Simulation summary

Compound  Functional  Valence offset (film less substrate) [eV]  Conduction offset (film less substrate) [eV]
C2/c BiO2(100) on Pmc21 AlInN2(010) [wurtzite (10-10)], fit 2  r²SCAN+rVV10 with HSE06 band edges  -1.41  -1.62
film of F-43m GaN(110) on P-3m1 SnS2(0001), lattice match 2  r²SCAN+rVV10 with HSE06 band edges  1.02  1.74